Calculated properties

Calculations on Bi substituting for Ti (site 1 of 2) in HfTi3N4 [Cmmm] (1 in 12) with r²SCAN yield a cell parameter a of 6.183 Å, a lattice parameter b of 8.746 Å, a unit cell dimension c of 3.112 Å, an average bond length at the dopant site (6 nearest neighbors) of 2.340 Å and a relative change in mean atomic volume of 4.457 %.